ωB97X-D3(BJ) predicts that gas-phase ligand exchange between Mo(CH$_2$CHCH$_2$)$_4$ and Si$_2$H$_6$ to form MoH(CH$_2$CHCH$_2$)$_3$ and CH$_2$CHCH$_2$SiH$_2$SiH$_3$ has a length of the newly formed Mo–H bond in the first product of 1.68 Å, a Mayer bond order between the newly bonded Mo and H atoms in the first product of 0.90, a Mo Hirshfeld charge (first product) of 0.49 e, a length of the newly formed Si–C bond in the second product of 1.89 Å, a Mayer bond order of the new Si-C bond in the second product of 1.04 and a Hirshfeld atomic charge of silicon at the reaction centre in the second product of 0.23 e.